Simulation summary

DFT (PBEsol) run on FeTi (Pm-3m), (1 1 0) slab, t_film = 10.3 Å (remark: doubtful) finished: calculated VBM–CBM gap = 0.00 eV; vs lab value: bulk FeTi (CsCl type, Pm-3m): band gap = 0 eV (a metal, no gap)
HSE06@PBE run on anatase-type O2Zr, (0 0 1) slab, t_film = 10.8 Å finished: calculated VBM–CBM gap = 5.11 eV; vs lab value: bulk O2Zr (phase not stated): band gap = 5.8 eV (indirect)
DFT (PBE) run on N3TiZr2 (I4/mmm), (1 1 0) slab, t_film = 4.5 Å finished: calculated VBM–CBM gap = 0.00 eV
rev-vdW-DF2 run on HfO2 (P42/nmc), (100) surface, 14.4 Å film finished: calculated VBM–CBM gap = 3.64 eV; vs lab value: bulk HfO2 (monoclinic, P21/c): band gap = 5.7 eV
PBE0 run on AlInN4Sc2 (R-3m), (11-20) slab, t_film = 7.9 Å finished: calculated VBM–CBM gap = 2.32 eV
DFT (PBEsol) run on HfMoN2 (P-6) finished: calculated VBM–CBM gap = 0.00 eV
DFT (PBEsol) run on trigonal Te (P3221) (remark: doubtful: the gap is so narrow that the bands may be crossed or inverted) finished: calculated VBM–CBM gap = 0.14 eV; vs lab value: band gap = 0.33 eV (bulk)
HSE03 run on C2Si (P3m1), (11-20) surface, 5.9 Å film finished: calculated VBM–CBM gap = 0.85 eV
r2SCAN+rVV10 run on HfSe2Te2Ti (P2/m), 2D sheet, 2 layers thick finished: calculated VBM–CBM gap = 0.00 eV
HSE06@PBE run on GeN4Si2 (P21/m), (0 1 0) slab, t_film = 7.4 Å finished: calculated VBM–CBM gap = 2.34 eV
hybrid DFT (HSE06) run on Zr2SnPtS8 (C2/m) finished: calculated VBM–CBM gap = 1.35 eV
HSE06@PBE run on Ba4O8PbSn (Cmmm) finished: calculated VBM–CBM gap = 3.21 eV
r2SCAN+rVV10 run on MoO6W (Pmc21), 2D sheet, 2 layers thick finished: calculated VBM–CBM gap = 1.15 eV
DFT (PBEsol) run on TaNb3N4 (Imm2), (100) surface, 7.3 Å film finished: calculated VBM–CBM gap = 0.00 eV
hybrid DFT (HSE06) run on Al4TeSeSO, sheet finished: calculated VBM–CBM gap = 1.09 eV
DFT (PBEsol) run on NbW2 (Fmmm), (1 0 0) slab, t_film = 4.8 Å finished: calculated VBM–CBM gap = 0.00 eV